Simulation summary

Calculations on TlGeF3 (P1) with r2SCAN+rVV10 yield a shear modulus of 6 GPa and an E of 15 GPa.
Calculations on Cd2PCl2 (P2_1/c) with r2SCAN+rVV10 yield a shear modulus of 19 GPa and an E of 49 GPa.
With r2SCAN+rVV10, we obtain for sodalite-type Ca4Al6O12S (I-43m) a shear modulus of 30 GPa and an E of 82 GPa.
Calculations on AgAlSnS4 (I-4) with r2SCAN+rVV10 yield a shear modulus of 17 GPa and an E of 43 GPa.